Simulation summary

CaSn<sub>2</sub>O<sub>3</sub> (Pnma, No. 62) was studied in r²SCAN+rVV10, where its hole mass (along b) equals 0.53 m_e, its hole mass (along c) equals 2.2 m_e and its hole mass (along a) equals 3.3 m_e.
Within r2SCAN, La<sub>3</sub>YGa<sub>4</sub> (P4/mmm, No. 123) is found to have an absorption of a small sphere in water (400 to 700 nm) of 15 μm²/μm³ and an absorption of a small sphere in water (700 to 1350 nm) of 3.4 μm²/μm³.
Within r²SCAN+rVV10, CsCaPSe<sub>4</sub> (P2<sub>1</sub>/m, No. 11) is found to have a mean Bader basin volume (Cs) of 38.8 Å³, a mean Bader basin volume (Ca) of 14.4 Å³, a mean Bader basin volume (P) of 14.3 Å³ and a mean Bader basin volume (Se) of 36.1 Å³.
Within r2SCAN, HfTi<sub>3</sub>In<sub>2</sub>C<sub>2</sub> (P3m1, No. 156) is found to have a states at the Fermi level per eV per atom of its element (Hf 5d) of 0.33, a states at the Fermi level per eV per atom of its element (Ti 3d) of 0.49, a states at the Fermi level per eV per atom of its element (In 5s) of 0.030, a states at the Fermi level per eV per atom of its element (In 5p) of 0.099 and a states at the Fermi level per eV per atom of its element (C 2p) of 0.022.
Sr<sub>2</sub>LaPaP<sub>4</sub> (P2/m, No. 10) was studied in r²SCAN+rVV10, where its electrons per atom (filled shells, La 5d) equals 2.0, its electrons per atom (filled shells, La 4f) equals 0.2, its band centre from the valence band top (filled shells, La 4f) equals -1.05 eV, its electrons per atom (filled shells, Pa 6d) equals 2.9, its electrons per atom (filled shells, Pa 5f) equals 1.6 and its band centre from the valence band top (filled shells, Pa 5f) equals -1.02 eV.
Within r²SCAN+rVV10, BaLa3Se4 (Cmmm) is found to have a plasma frequency of 4.09 eV, a rms Fermi velocity of 6.19 ×10⁵ m/s, a resistivity times mean free path of 19.2 ×10⁻¹⁶ Ω m², a lowest plasma frequency of 3.97 eV, a highest plasma frequency of 4.17 eV and a resistivity times mean free path along best axis of 18.3 ×10⁻¹⁶ Ω m².
ordered AlAs<sub>0.5</sub>P<sub>0.5</sub> (I-42d, No. 122) was studied in r2SCAN, where its distance to the next valence band equals 0.00 eV.
Within r2SCAN, SrSc<sub>2</sub>Ir<sub>9</sub> (R-3m, No. 166) is found to have a resistivity times mean free path along worst axis of 14.2 ×10⁻¹⁶ Ω m².
Within r2SCAN, Ba<sub>2</sub>AgAl<sub>3</sub> (Cm, No. 8) is found to have a plasma frequency of 3.06 eV, a rms Fermi velocity of 4.20 ×10⁵ m/s, a resistivity times mean free path of 25.0 ×10⁻¹⁶ Ω m², a lowest plasma frequency of 1.85 eV, a highest plasma frequency of 3.67 eV and a resistivity times mean free path along best axis of 17.1 ×10⁻¹⁶ Ω m².
Within r2SCAN, Ni2Cu2Zn7 (Imm2) is found to have an electrons per atom (filled shells, Ni 3d) of 9.1, a band centre from the Fermi level (filled shells, Ni 3d) of -1.69 eV, an electrons per atom (filled shells, Cu 3d) of 9.8, a band centre from the Fermi level (filled shells, Cu 3d) of -3.39 eV, an electrons per atom (filled shells, Zn 3d) of 10 and a band centre from the Fermi level (filled shells, Zn 3d) of -7.61 eV.
Within r²SCAN+rVV10, Cs<sub>4</sub>ZnP<sub>2</sub> (R-3m, No. 166) is found to have a volume of 42 Å³/atom.
MgTi<sub>4</sub>Se<sub>8</sub> (C2/m, No. 12) was studied in r2SCAN, where its hydrostatic bulk modulus equals 42.8 GPa.
La<sub>7</sub>ScAl<sub>8</sub>O<sub>24</sub> (Pm-3m, No. 221) was studied in r2SCAN, where its mean Bader basin volume (La) equals 16.5 Å³, its mean Bader basin volume (Sc) equals 10.2 Å³, its mean Bader basin volume (Al) equals 3.0 Å³ and its mean Bader basin volume (O) equals 11.6 Å³.
CeFeGeH<sub>2</sub> (P6<sub>3</sub>/mmc, No. 194) was studied in r2SCAN, where its largest spin moment within a sphere equals 1.83 μB and its best other order less best altermagnet equals -90 meV per magnetic atom.
Sr<sub>2</sub>ZnPoO<sub>6</sub> (C2/m, No. 12) was studied in HSE06, where its calculated least direct gap equals 1.62 eV, its calculated band gap with spin-orbit coupling equals 1.64 eV and its calculated least direct gap with spin-orbit coupling equals 1.64 eV.
Cs<sub>2</sub>Mo<sub>3</sub>O<sub>10</sub> (C2/c, No. 15) was studied in r2SCAN, where its elastic constant (C46) equals -1.9 GPa.
CaTiVO<sub>5</sub> (C2/c, No. 15) was studied in r²SCAN+U, where its net moment equals 0.1 μB/atom.
HoErCBr<sub>2</sub> (P3m1, No. 156) was studied in r²SCAN+rVV10, where its distance to the next valence band equals 0.00 eV.
Within HSE06, Fr2ThBr6 (Fm-3m) is found to have a calculated band gap of 5.3 eV.
MnRhIrAl (F-43m) was studied in r2SCAN, where its interband ε2 (3 eV) equals 15 and its interband ε2 (5 eV) equals 9.0.
Within r2SCAN, BaMg<sub>2</sub>Ga<sub>4</sub>Al (R-3m, No. 166) is found to have a colour CIELAB (L*) of 89, a colour CIELAB (a*) of -1, a colour CIELAB (b*) of 1 and a colour CIELAB (C*) of 1.
ordered MgTe<sub>0.75</sub>S<sub>0.25</sub> (Pmm2, No. 25) was studied in r²SCAN+rVV10, where its calculated least direct gap slope with log volume equals -0.78 eV and its hydrostatic bulk modulus equals 42.5 GPa.
Zr5InPb3 (P63/mcm) was studied in r2SCAN, where its mean Bader basin volume (Zr) equals 17.9 Å³, its mean Bader basin volume (In) equals 24.6 Å³ and its mean Bader basin volume (Pb) equals 30.8 Å³.
Within r2SCAN, Tb<sub>2</sub>SnS<sub>5</sub> (Pbam, No. 55) is found to have an elastic constant (C11) of 130 GPa, an elastic constant (C12) of 49.5 GPa, an elastic constant (C13) of 46.0 GPa, an elastic constant (C22) of 158 GPa, an elastic constant (C23) of 65.6 GPa and an elastic constant (C33) of 167 GPa.